Simulation summary

Task: estimate the RPBE result for L12 Ni3Ge(111) [Pm-3m] (slab: large).
Answer: adsorption energy of H by RPBE -0.78 eV, adsorption energy of S by RPBE -1.52 eV and adsorption energy of H less that of S by RPBE 0.73 eV

Task: estimate the RPBE result for rhombohedral ordered TiSe1.5S0.5(01-12) [R-3m].
Answer: adsorption energy of H by RPBE -0.35 eV, adsorption energy of OH by RPBE 0.04 eV and adsorption energy of H less that of OH by RPBE -0.39 eV

Q: What does RPBE give for tetragonal Ag5 F8 Pb1(211) [I-4] (remark: relaxed again into space group I-4m2, with a volume 28% larger than its try's)?
A: The adsorption energy of H by RPBE is -1.38 eV, the adsorption energy of OOH by RPBE is 4.10 eV and the adsorption energy of H less that of OOH by RPBE is -5.48 eV.

Task: estimate the RPBE result for HoGa2 [Imma].
Answer: adsorption energy of H by RPBE -0.22 eV

Task: estimate the RPBE result for trigonal Co1 Te2 V1(10-11) [P-3m1] (slab: large).
Answer: adsorption energy of H by RPBE 0.13 eV, adsorption energy of OH by RPBE -0.85 eV and adsorption energy of H less that of OH by RPBE 0.98 eV

Q: What does RPBE give for tetragonal Al1 K1 Na1 Ni2 Rh2 Si3(001) [P4mm] (remark: relaxed again to a c axis 7% longer than its try's)?
A: The adsorption energy of H by RPBE is -0.30 eV.

Q: What does RPBE give for orthorhombic Ge1 P1 Rh1(110) [Pmn21]?
A: The adsorption energy of H by RPBE is -0.41 eV, the adsorption energy of S by RPBE is -0.50 eV and the adsorption energy of H less that of S by RPBE is 0.08 eV.

Task: estimate the RPBE result for Hf2SnN MAX phase(0001) [P63/mmc] (slab: large).
Answer: adsorption energy of H by RPBE -1.15 eV

Task: estimate the RPBE result for hexagonal Ni3 Sn1(0001) [P63/mmc] (slab: large).
Answer: adsorption energy of H by RPBE -0.72 eV, adsorption energy of Cl by RPBE -1.02 eV and adsorption energy of H less that of Cl by RPBE 0.31 eV

Q: What does RPBE give for triclinic Ge2 Mn13(001) [P-1] (remark: relaxed again to a b axis 13% shorter than its try's)?
A: The adsorption energy of H by RPBE is -0.54 eV, the adsorption energy of S by RPBE is -2.15 eV and the adsorption energy of H less that of S by RPBE is 1.60 eV.

Task: estimate the RPBE result for the (001) surface of HfMoN [P4/nmm] (slab: large).
Answer: adsorption energy of H by RPBE 0.44 eV

Q: What does RPBE give for the (001) surface of ScMg2Ni [P4mm] (slab: large)?
A: The adsorption energy of H by RPBE is -0.14 eV, the adsorption energy of CO by RPBE is -0.70 eV and the adsorption energy of H less that of CO by RPBE is 0.57 eV.

Task: estimate the RPBE result for orthorhombic Cu4 Pt5 Ti1 [Cmmm] (slab: large).
Answer: adsorption energy of H by RPBE 0.02 eV, adsorption energy of CO by RPBE -0.82 eV and adsorption energy of H less that of CO by RPBE 0.84 eV

Q: What does RPBE give for rhombohedral I10 Te1 W6(01-12) [R32] (remark: relaxed again to an a axis 16% longer than its try's)?
A: The adsorption energy of H by RPBE is -0.19 eV.

Task: estimate the RPBE result for the (10-10) surface of K2NiC2 [P-3m1] (remark: relaxed again to a volume 12% larger than its try's).
Answer: adsorption energy of H by RPBE 0.21 eV

Q: What does RPBE give for tetragonal Co1 Pt8(301) [I4/mmm] (slab: large)?
A: The adsorption energy of H by RPBE is -0.35 eV, the adsorption energy of O by RPBE is 1.19 eV and the adsorption energy of H less that of O by RPBE is -1.54 eV.

Q: What does RPBE give for triclinic Co5 Ir2 Pd8(212) [P-1] (slab: large)?
A: The adsorption energy of H by RPBE is -0.46 eV, the adsorption energy of OH by RPBE is 0.04 eV and the adsorption energy of H less that of OH by RPBE is -0.50 eV.

Q: What does RPBE give for tetragonal Mo1 Nb1 Pt6(112) [P4/mmm] (slab: large)?
A: The adsorption energy of H by RPBE is -0.26 eV, the adsorption energy of S by RPBE is -1.80 eV and the adsorption energy of H less that of S by RPBE is 1.55 eV.

Task: estimate the RPBE result for triclinic Co2 Ga4 Ge1 Zn1 [P-1].
Answer: adsorption energy of H by RPBE 0.01 eV

Task: estimate the RPBE result for the (10-10) surface plane of nickeline (nickel monoarsenide).
Answer: adsorption energy of H by RPBE 0.13 eV

Task: estimate the RPBE result for FeSi-type RuGe(100).
Answer: adsorption energy of H by RPBE -0.08 eV, adsorption energy of S by RPBE -0.71 eV and adsorption energy of H less that of S by RPBE 0.62 eV

Task: estimate the RPBE result for tetragonal Fe3 Pd1(001) [P4/mmm] (slab: large).
Answer: adsorption energy of H by RPBE -0.16 eV, adsorption energy of N by RPBE -0.86 eV and adsorption energy of H less that of N by RPBE 0.70 eV

Q: What does RPBE give for D0c Pt3Al(101)?
A: The adsorption energy of H by RPBE is -0.45 eV, the adsorption energy of OH by RPBE is 0.04 eV and the adsorption energy of H less that of OH by RPBE is -0.49 eV.

Q: What does RPBE give for the (0001) surface of Fe2Co2NiAl5 [R3m]?
A: The adsorption energy of H by RPBE is -0.73 eV, the adsorption energy of N by RPBE is -0.04 eV and the adsorption energy of H less that of N by RPBE is -0.69 eV.

Task: estimate the RPBE result for tetragonal Nb1 Rh2 Sn1(112) [I4/mmm].
Answer: adsorption energy of H by RPBE -0.36 eV

Q: What does RPBE give for orthorhombic Co1 Ge2 Y1(131) [Cmcm]?
A: The adsorption energy of H by RPBE is -0.25 eV.

Q: What does RPBE give for monoclinic Cu14 Ni2 Te15(001) [Pm] (slab: large)?
A: The adsorption energy of H by RPBE is -0.24 eV, the adsorption energy of S by RPBE is -1.17 eV and the adsorption energy of H less that of S by RPBE is 0.92 eV.

Task: estimate the RPBE result for cubic Li1 Ni2 Sb1(110) [Fm-3m] (remark: relaxed again to a volume 10% larger than its try's).
Answer: adsorption energy of H by RPBE -0.52 eV

Task: estimate the RPBE result for tetragonal Pt8 Ru1(301) [I4/mmm] (slab: large).
Answer: adsorption energy of H by RPBE -0.33 eV, adsorption energy of O by RPBE 0.97 eV and adsorption energy of H less that of O by RPBE -1.30 eV

Q: What does RPBE give for the (0001) surface of TaRu3 [P-6m2]?
A: The adsorption energy of H by RPBE is -0.54 eV.

Task: estimate the RPBE result for orthorhombic Cu2 Fe13 Si4(010) [Cmmm].
Answer: adsorption energy of H by RPBE -0.26 eV, adsorption energy of CH3 by RPBE 0.30 eV and adsorption energy of H less that of CH3 by RPBE -0.56 eV

Task: estimate the RPBE result for orthorhombic Rh3 Sb1 Te2(100) [Cmcm].
Answer: adsorption energy of H by RPBE -0.07 eV